Calculated properties

formula	symmetry	functional	result	lab value
Au<sub>3</sub>Pd<sub>7</sub>	C2/m	DFT (r2SCAN)	mass per unit volume 14.14 g cm⁻³; formation energy ΔE<sub>cp</sub> relative to the most competing phases 4 meV/atom; atomisation energy per atom 3.96 eV/atom; density of states at the Fermi level 1.07 per eV per atom	-
NiPd	R-3m	DFT (r2SCAN)	mass per unit volume 10.44 g cm⁻³; formation energy ΔE<sub>cp</sub> relative to the most competing phases 49 meV/atom; atomisation energy per atom 4.34 eV/atom; density of states at the Fermi level 0.49 per eV per atom	-
SiSe2	Ibam	DFT (r2SCAN)	mass per unit volume 3.37 g cm⁻³; formation energy ΔE<sub>cp</sub> relative to the most competing phases 9 meV/atom; atomisation energy per atom 3.76 eV/atom	density = 3.65 g/cm³; SiSe2 (phase not stated): cohesive energy = 3.61 eV per atom (heats of formation)
K2LiMnH6	Fm-3m	DFT (r2SCAN)	mass per unit volume 2.06 g cm⁻³; atomisation energy per atom 2.25 eV/atom	-